Within LAK on r2SCAN geometries, an O atom (bonded to 3 Ga; to 2 Ga and 1 Zn without the defect; 1.89 Å from the defect) at an O vacancy (charge +2; the missing O was bonded to 1 In and 2 Ga; nearest metals Ga at 1.9 Å, Ga at 2.0 Å, In at 2.6 Å, In at 3.0 Å and Zn at 3.5 Å) in amorphous InGaZnO4 of low density (5.24 g/cm³) (remark: such values missed their lab check; a learned potential made the glass) is found to have a quadrupole coupling C_Q of ¹⁷O of 5.28 MHz.